{"compound": "IrO2", "space_group": "P42/mnm", "system": "Y migration by the vacancy mechanism, on Ir's site, paired with a vacancy of Ir", "method": "RPBE on r²SCAN geometries", "remark": "not checked against measurements; a structure wasn't relaxed in its final electronic state; activation energies built on it missed their lab check", "activation energy for migration in the [001] direction [eV]": 4.03, "upper-bound activation energy for migration in three dimensions [eV]": 4.03, "highest transition-state energy among the impurity hops, referenced to the ground-state impurity–vacancy complex [eV]": 2.53}
{"compound": "vitreous Hf2Si2O5N2", "system": "reaction Si-N + H2 → Si-H + H-N of one molecule with one Si-N bond, at one 1.69 Å bond picked as typical, with the attacked Si bonded to 2 O and 2 N, and the leaving N to 3 Si at angles of 120° and 151° to the bond, at the transition state", "method": "r²SCAN+rVV10", "remark": "a learned potential made the glass; other bonds change too; the attacked bond doesn't fully break", "net atomic charge on the attacked Si (Bader) [e]": 3.11, "partial charge (Bader) on the leaving N [e]": -2.14, "net Bader charge on the reacting molecule's attacking H [e]": -0.56, "transferred-H Bader charge [e]": 0.39}
{"compound": "MgO in the rock-salt structure with Be occupying 8 of the 16 Mg sites in the cell", "system": "lowest arrangement found, stress-free, space group I41/a, pseudocubic axes a ≤ b ≤ c", "method": "LDA", "remark": "not checked against measurements; the rock-salt cell is probably only metastable; the rock-salt cell is far from its ideal form", "a [Å]": 3.953, "b lattice parameter [Å]": 4.246, "lattice constant c [Å]": 4.246, "V/f.u. [Å³]": 17.82}
{"compound": "Mn substituting for Si at the (113) twin boundary in C54 TiSi2", "system": "1.4 solute atoms per nm², with a the shortest axis and c the longest", "method": "LAK + Landauer transport", "remark": "the same calculation in r2SCAN missed its lab check on pure metals' clean boundaries; the solute changed the boundary's structure; may not be converged", "ΔRA relative to the clean boundary [fΩ m²]": 0.31, "resistance–area product (RA) [fΩ m²]": 1.97, "1 − T̄ (T̄ = mean electron transmission probability) [%]": 54.4, "Landauer conductance per unit cross-sectional area [×10¹⁵ S/m²]": 0.2755}
{"compound": "c-In2O3", "system": "tellurium dopant on an oxygen site, net spin 1 μB at charge +3 and 0 μB at charge +2, in a metastable form at charge +3", "method": "r2SCAN", "remark": "it has rearranged away from the named sites; one charge is never the lowest (negative U); such values missed their lab check", "energy of the effective phonon mode at charge +3, 1D configuration coordinate for the +3/+2 transition [meV]": 13, "ΔE_rel at q = +2, initial geometry q = +3 [eV]": 0.88, "mean number of phonons emitted (Huang–Rhys factor) on relaxing in charge state +2 from the charge +3 geometry": 67, "energy of the effective phonon mode at charge +2, 1D configuration coordinate for the +3/+2 transition [meV]": 10, "emission linewidth at 0 K for electron capture by the +3 charge state [eV]": 0.34}
{"compound": "outward migration of hydrogen at Cu(100)", "system": "the most weakly bound atom of an adsorbed layer of 10.2 H atoms/nm² (6 per cell), with the others left on the surface, from its most stable site up to 2.15 Å deep to that on the surface", "method": "BEEF-vdW on rescaled rev-vdW-DF2 geometries", "remark": "not checked against measurements; a host atom moved far off its site; metastable, as a structure with another adatom moved lies lower; the saddle leads to a state with another adatom moved", "overall energy barrier without zero-point correction [eV]": 0.00}
{"compound": "gaseous Co(allyl)", "system": "name: (allyl)cobalt", "method": "G0W0@ωB97X-D3(BJ)//ωB97X-D3(BJ)", "remark": "not checked against measurements", "EB of occupied level 7 (numbered from the HOMO, degenerate levels grouped) [eV]": 9.7, "EB of occupied level 8 (numbered from the HOMO, degenerate levels grouped) [eV]": 9.9, "EB of occupied level 9 (numbered from the HOMO, degenerate levels grouped) [eV]": 11.1, "EB of occupied level 10 (numbered from the HOMO, degenerate levels grouped) [eV]": 11.2, "EB of occupied level 11 (numbered from the HOMO, degenerate levels grouped) [eV]": 12.7, "EB of occupied level 12 (numbered from the HOMO, degenerate levels grouped) [eV]": 12.8}
{"compound": "HCOOH adsorbed on Ru(10-15) precovered with 1.8 PhEt per nm²", "system": "1.69 nm² cell, PhEt: ethylbenzene", "method": "rev-vdW-DF2", "remark": "an adsorbed state may be short-lived", "q_Bader(ads) [e]": -0.59, "ΔWF on adsorption [eV]": 0.08, "highest adsorbate normal-mode frequency (harmonic approximation) [cm-1]": 3514}